At the r2SCAN level, the F-doped Σ7 (321)[-111] symmetric tilt grain boundary of fcc Cu (substituted for Cu, areal solute concentration 4.18 atoms/nm²) shows a shortest F-Cu contact of 2.10 Å, a Bader partial charge on the F solute of -0.77 e and an expansion normal to the boundary relative to the clean boundary of -0.11 Å.